DFT results

lanthanum stannate pyrochlore (-3% [110] uniaxial strain) was studied in GW (G0W0 from r2SCAN), where its calculated direct band gap equals 4.724 eV. In the lab, unstrained La2Sn2O7 (pyrochlore, Fd-3m) shows a band gap of 4.3 eV.
In2B3N5 (space group I-4m2) was studied in r2SCAN, where its calculated direct band gap equals 0.914 eV.